reconstructed hydroxylated tetragonal SrTiO$_{3}$(001) with SrO termination, μ2-OH bridging two Sr plus lattice OH, after adsorption of 6.6 HF/nm², 1.21 nm² surface cell / r²SCAN+rVV10 (remark: a rebuilt layer, which a real surface needn't reach; from a provisional projection) / average ICOHP of the intact O–Sr back bonds before surface modification (lifted surface O bonded to 1 added H) -0.95 eV / mean ICOHP of unbroken O–Sr backbonds after surface modification (lifted surface O bound to 1 added H) -0.58 eV